First-principles data

* indium gallium zinc oxide (InGaZnO4) (space group P2/m, no. 10), Mn atom occupying a Ga lattice site (Mn_{Ga}), Ga and Zn ordered in rows, charge 0, spin 2, about Cs symmetry, nucleus: In with 6 O at 2.14 to 2.25 Å, 3.63 Å from the atom with the most spin, mean of 2 alike: r2SCAN on HSE06 geometries (remark: the sign means little, as η is near 1) NQCC of ¹¹⁵In -153 MHz
* bixbyite indium sesquioxide, Mg atom occupying an In lattice site (Mg_{In}), charge +1, spin 1, on the In site with 6 O at a mean 2.19 Å, about C1 symmetry, nucleus: In with 6 O at 2.12 to 2.32 Å, 4.28 Å from the atom with the most spin: PBEsol on HSE06 geometries (remark: a lower, rearranged state exists) NQCC of ¹¹⁵In -111 MHz, atomic spin population (Voronoi partitioning) 0.003 electrons